DFT results

Crystal & Symmetry & Case & Method & Nuclear quadrupole coupling constant CQ of ⁷³Ge [MHz] & ηQ & N↑ − N↓ in the atom's Voronoi cell [electrons] \\
\hline
rutile GeO2 & P42/mnm & Ga on Ge's site next to Si on Ge's site, charge 0, spin 1/2, about Cs symmetry, nucleus: Ge with 6 O at 1.88 to 1.93 Å, 4.29 Å from the atom with the most spin & hybrid DFT (HSE06) & 15.7 & 0.44 & -0.001 \\